Calculations on a S-for-O substitution (site 3 of 3) in ZrSi2O6 [C2/c] (site fraction 1/24) with HSE06 yield a lattice constant a of 10.07 Å, a lattice constant b of 9.112 Å, a lattice constant c of 5.496 Å, a mean distance from the doped site to its 2 nearest neighbours of 2.083 Å and a change in volume per atom of 2.732 %.

Calculations on BaSrPt8B2 [P6/mmm] with r2SCAN yield a lattice constant a of 5.608 Å and a lattice constant c of 7.495 Å.

With r2SCAN, we obtain for a Fe-for-Nb substitution in VNb2TaO8 [P2/m] (site fraction 1/4) a lattice constant a of 4.733 Å, a lattice constant b of 3.054 Å, a lattice constant c of 9.496 Å, a mean distance from the doped site to its 6 nearest neighbours of 2.108 Å and a change in volume per atom of -1.395 %.

With r2SCAN, we obtain for Cl substituting for O in ScOF [P41212] (25% Cl) a lattice constant a of 5.187 Å, a lattice constant c of 6.483 Å, a mean distance from the doped site to its 3 nearest neighbours of 2.548 Å and a change in volume per atom of 14.14 %.

Calculations on Y3Sc2 [R-3m] with r2SCAN yield a lattice constant a of 3.495 Å, a lattice constant c of 42.17 Å, a density of 3.981 g/cm³, a mean distance to the nearest neighbour of 3.403 Å and a shortest distance between two atoms of 3.399 Å.

Calculations on a sheet of InGaTe2 with r2SCAN yield a lattice constant a of 4.209 Å and a height between the outermost atoms of 5.264 Å.

Calculations on a Mn-for-Cu substitution in La2CuO4 [Cmce] (site fraction 1/4) with r2SCAN yield a lattice constant a of 5.366 Å, a lattice constant b of 13.01 Å, a lattice constant c of 5.546 Å, a mean distance from the doped site to its 4 nearest neighbours of 1.917 Å and a change in volume per atom of 1.551 %.

With r2SCAN, we obtain for La2Mo2O7 [I41/amd] a lattice constant a of 7.490 Å and a lattice constant c of 10.59 Å.

Calculations on an Al-for-Ni substitution in NbNiB2 [Pnma] (25% Al-doped) with r2SCAN yield a lattice constant a of 6.127 Å, a lattice constant b of 3.107 Å, a lattice constant c of 8.199 Å, a mean distance from the doped site to its 5 nearest neighbours of 2.197 Å and a change in volume per atom of 2.088 %.

Calculations on a Ni-for-Pd substitution (9-fold site) in CaPd4Al6 [P-6m2] (site fraction 1/12) with r2SCAN yield a lattice constant a of 7.209 Å, a lattice constant c of 4.046 Å, a mean distance from the doped site to its 9 nearest neighbours of 2.482 Å and a change in volume per atom of -1.290 %.

Calculations on In8As3Sb5 [R3m] with r2SCAN yield a lattice constant a of 4.521 Å and a lattice constant c of 88.57 Å.

With r2SCAN, we obtain for La2Fe2Al2C [C2/m] a lattice constant a of 11.33 Å, a lattice constant b of 4.174 Å, a lattice constant c of 7.455 Å, a density of 5.669 g/cm³, a mean distance to the nearest neighbour of 2.228 Å and a β of the conventional cell of 130.8 °.

Calculations on a Zn-for-Cu substitution in BaCu2Al3 [Cmcm] (site fraction 1/8) with r2SCAN yield a lattice constant a of 10.92 Å, a lattice constant b of 8.171 Å, a lattice constant c of 5.173 Å, a mean distance from the doped site to its 8 nearest neighbours of 2.611 Å and a change in volume per atom of 0.924 %.

With r2SCAN, we obtain for a Ba-for-Sr substitution in Sr2PdIn2Sn4 [I4/mmm] (site fraction 1/8) a lattice constant a of 7.087 Å, a lattice constant c of 9.844 Å, a mean distance from the doped site to its 12 nearest neighbours of 3.587 Å and a change in volume per atom of 0.565 %.

With r2SCAN, we obtain for Te substituting for Ga in alpha-Ga2O3 [R-3c] (1 in 16) a lattice constant a of 5.056 Å, a lattice constant c of 13.49 Å, a mean distance from the doped site to its 6 nearest neighbours of 2.329 Å and a change in volume per atom of 3.237 %.

Calculations on Rh14CuAl [P4/mmm] with r2SCAN yield a lattice constant a of 5.365 Å and a lattice constant c of 7.569 Å.